Computed values

GGA-PBE predicts that PbMnO3 (lead manganite) (space group #194) has a net spin moment of 0.60 μB per atom. SevenNet-0+D3(BJ) (machine-learned potential) predicts that anatase-type tin(IV) oxide has a frequency of the lowest Γ-point optical mode (negative values denote imaginary frequencies) of 127.7 cm^-1. r²SCAN predicts that Cs2Sn2Cl3Br3 (space group Pmm2) (+2.4% biaxial strain in the (001) plane) has a directionally averaged hole effective mass (harmonic mean) of 0.181 m_e, an E_strain of 3.580 meV per atom and an average in-plane normal stress (+ tensile, − compressive) of 0.592 GPa. MACE-MPA-0 (machine-learned potential) predicts that MgCd3Zn4O8 (space group P3m1) (remark: without LO-TO splitting) has an ω_max(Γ) of 545 cm^-1.